| crystal | space group | case | functional | remark | result |
|---|---|---|---|---|---|
| (010)-oriented MgZn₃O₄ surface | Cm, monoclinic | - | r2SCAN meta-GGA | on (010), C next to Mg, H to O | ΔE‡_diss(CH₄*, r²SCAN) 1.24 eV; Ea(CH₄(g) dissociative adsorption, r2SCAN) 0.923 eV; energy of dissociatively adsorbed CH₄ with adjacent fragments, using the r²SCAN functional 0.79 eV; DFT-r2SCAN transition-state energy for bond cleavage in CH₄ 0.92 eV |
| (110)-oriented NaTiSi₂O₆ surface | C2/c, monoclinic | - | r2SCAN meta-GGA | on (110), C next to Ti, H to O | ΔE‡_diss(CH₄*, r²SCAN) 1.52 eV; Ea(CH₄(g) dissociative adsorption, r2SCAN) 1.368 eV; energy of dissociatively adsorbed CH₄ with adjacent fragments, using the r²SCAN functional 1.24 eV; DFT-r2SCAN transition-state energy for bond cleavage in CH₄ 1.37 eV |
| BaGa2As2 | P21/c | (121) surface | r2SCAN meta-GGA | on (121), C next to Ga, H to As and Ga | ΔE‡_diss(CH₄*, r²SCAN) 1.72 eV; Ea(CH₄(g) dissociative adsorption, r2SCAN) 1.563 eV; DFT-r2SCAN transition-state energy for bond cleavage in CH₄ 1.56 eV |
| (10-1)-oriented Hf₂NiGe surface | P2₁/m, monoclinic | - | r2SCAN meta-GGA | on (10−1), C next to Hf, H to Hf and Ni | ΔE‡_diss(CH₄*, r²SCAN) 0.73 eV; Ea(CH₄(g) dissociative adsorption, r2SCAN) 0.517 eV; energy of dissociatively adsorbed CH₄ with adjacent fragments, using the r²SCAN functional -0.57 eV; DFT-r2SCAN transition-state energy for bond cleavage in CH₄ 0.52 eV |
| (20-21)-oriented MgNi₃Rh₃P₄ surface | P-6m2, hexagonal | - | r2SCAN meta-GGA | on the NiP side of (20−21), next to Rh | ΔE‡_diss(CH₄*, r²SCAN) 0.58 eV; Ea(CH₄(g) dissociative adsorption, r2SCAN) 0.473 eV; DFT-r2SCAN transition-state energy for bond cleavage in CH₄ 0.47 eV |
| (201)-oriented Nb₄O₅ surface | P4₂/nmc, tetragonal | - | r2SCAN meta-GGA | on (201), next to Nb | ΔE‡_diss(CH₄*, r²SCAN) 0.33 eV; Ea(CH₄(g) dissociative adsorption, r2SCAN) 0.189 eV; energy of dissociatively adsorbed CH₄ with adjacent fragments, using the r²SCAN functional -0.62 eV; DFT-r2SCAN transition-state energy for bond cleavage in CH₄ 0.19 eV |
| (102)-oriented In₃GaSb₄ surface | I-42m, tetragonal | - | r2SCAN meta-GGA | on (102), C next to Ga, H to Ga and Sb | ΔE‡_diss(CH₄*, r²SCAN) 1.96 eV; Ea(CH₄(g) dissociative adsorption, r2SCAN) 1.867 eV; DFT-r2SCAN transition-state energy for bond cleavage in CH₄ 1.87 eV |
| Bi₂Ru₂O₇ (bismuth ruthenium oxide) | Fd-3m, cubic | (111) face | r2SCAN meta-GGA | on the first side of (111), C next to Ru, H to O and Ru | ΔE‡_diss(CH₄*, r²SCAN) 1.15 eV; Ea(CH₄(g) dissociative adsorption, r2SCAN) 0.901 eV; DFT-r2SCAN transition-state energy for bond cleavage in CH₄ 0.90 eV |
| Ce2InO2 | I4/mmm | (103) surface | r2SCAN meta-GGA | on (103), C next to Ce, H to Ce and In | ΔE‡_diss(CH₄*, r²SCAN) 1.15 eV; Ea(CH₄(g) dissociative adsorption, r2SCAN) 0.98 eV; DFT-r2SCAN transition-state energy for bond cleavage in CH₄ 0.98 eV |
| (10-10)-oriented Sc₃Au₂In₃ surface | P-62m, hexagonal | - | r2SCAN meta-GGA | on (10−10), next to Sc | ΔE‡_diss(CH₄*, r²SCAN) 0.91 eV; Ea(CH₄(g) dissociative adsorption, r2SCAN) 0.661 eV; energy of dissociatively adsorbed CH₄ with adjacent fragments, using the r²SCAN functional -1.17 eV; DFT-r2SCAN transition-state energy for bond cleavage in CH₄ 0.66 eV |
| (110)-oriented L21 Ni₂HfAl surface | - | - | r2SCAN meta-GGA | on (110), C next to Hf, H to Hf and Ni | ΔE‡_diss(CH₄*, r²SCAN) 0.78 eV; Ea(CH₄(g) dissociative adsorption, r2SCAN) 0.511 eV; energy of dissociatively adsorbed CH₄ with adjacent fragments, using the r²SCAN functional -0.37 eV; DFT-r2SCAN transition-state energy for bond cleavage in CH₄ 0.51 eV |
| (010)-oriented CsGaS₂-mC16 surface | - | - | r2SCAN meta-GGA | on (010), C next to Cs and Ga, H to Cs and S | ΔE‡_diss(CH₄*, r²SCAN) 3.10 eV; Ea(CH₄(g) dissociative adsorption, r2SCAN) 3.015 eV; DFT-r2SCAN transition-state energy for bond cleavage in CH₄ 3.02 eV |